At the RPBE-D3//r2SCAN+rVV10 level, SiH3(NMe2) adsorbed on Si(100)-(2×1), with one NH2 and one H on each dimer, and every NH2 on the same side of the row (molecular adsorbate, areal density 0.85 nm⁻²) (remark: not checked against measurements) shows an E<sub>ads</sub> (negative for stable adsorption) of -0.36 eV.

At the HSE06-D3//r2SCAN+rVV10 level, WCl6 adsorbed on α-cristobalite SiO2(101) with 4.9 single silanols per nm² (coverage 0.61 per nm², intact) (remark: the same calculation in r2SCAN+rVV10 missed its lab check) shows an E<sub>ads</sub> (negative for stable adsorption) of -0.64 eV.

According to vdW-DF2, Hf(OiPr)4 adsorbed on bare W(110) (molecular adsorbate, areal density 0.67 nm⁻²) (remark: the same calculation in r2SCAN+rVV10 missed its lab check; counts from the monomer, though the vapour can be largely dimers) has an E<sub>ads</sub> (negative for stable adsorption) of -2.20 eV.

At the rev-vdW-DF2 level, H atom adsorbed on the clean Ir(111) surface (coverage of 0.98 nm⁻²) (remark: the same calculation in r2SCAN+rVV10 missed its lab check) shows an E<sub>ads</sub> (negative for stable adsorption) of -2.86 eV and an adsorption energy using one-half the total energy of free H<sub>2</sub> as the zero of -0.43 eV.

According to rev-vdW-DF2, Mo(110) with adsorbed cyclo-C(CCH)CHCHCHCHCH (remark: this method missed its lab check) has an adsorption energy (negative values indicate binding) of -5.59 eV and a formation energy referenced to gas-phase CH<sub>4</sub> and H<sub>2</sub> of 5.35 eV.

At the RPBE-D3//r2SCAN+rVV10 level, PhSH adsorbed on 4H-SiC(0001), with one OH on each top Si atom (molecular adsorbate, areal density 1.02 nm⁻²) (remark: not checked against measurements; an idealized termination) shows an E<sub>ads</sub> (negative for stable adsorption) of -0.54 eV.

According to r2SCAN+rVV10//rev-vdW-DF2, atomic fluorine adsorbed on ruthenium (0001) with SiF preadsorbed at 7.9 per nm² (1.02 nm² surface supercell) (remark: the same calculation in rev-vdW-DF2 missed its lab check on clean surfaces; the layer has a lower arrangement that the search missed; the search may have missed a lower arrangement of the layer) has an adsorption energy (negative values indicate binding) of -3.91 eV and a ΔE<sub>ads</sub> relative to the clean surface (positive = weaker adsorption) of 0.31 eV.

At the RPBE-D3//r2SCAN+rVV10 level, SiH2(NEt2)2 adsorbed on bare monoclinic HfO2(-111) (molecular adsorbate, areal density 0.57 nm⁻²) (remark: not checked against measurements) shows an E<sub>ads</sub> (negative for stable adsorption) of -1.57 eV.

At the r2SCAN+rVV10 level, CO2 adsorbed on bare TiN(100) (coverage 0.86 per nm², intact) (remark: this method missed its lab check) shows an E<sub>ads</sub> (negative for stable adsorption) of -1.13 eV.

At the rev-vdW-DF2//r2SCAN+rVV10 level, O3 adsorbed on bare rutile SnO2(110) (coverage 0.78 per nm², intact) (remark: depends on the slab's thickness) shows an E<sub>ads</sub> (negative for stable adsorption) of -0.91 eV.

At the rev-vdW-DF2//r2SCAN+rVV10 level, MoO<sub>2</sub>Cl<sub>2</sub>/fluorinated m-ZrO<sub>2</sub>(-111) (18.0 F nm⁻²) (molecular adsorbate, areal density 0.75 nm⁻²) (remark: not checked against measurements; the surface is metastable, as it has a lower form; a bond of the surface opens) shows an E<sub>ads</sub> (negative for stable adsorption) of -0.78 eV.

According to ωB97M-V//r2SCAN+rVV10, 1,3-dimethylimidazol-2-ylidene adsorbed on hydroxylated anatase TiO2(001), with 4.7 terminal OH per nm² (coverage 0.78 per nm², intact) (remark: not checked against measurements; the real surface's reconstruction is left out; at best metastable, as a reacted form is lower in r2SCAN+rVV10) has an E<sub>ads</sub> (negative for stable adsorption) of -1.57 eV.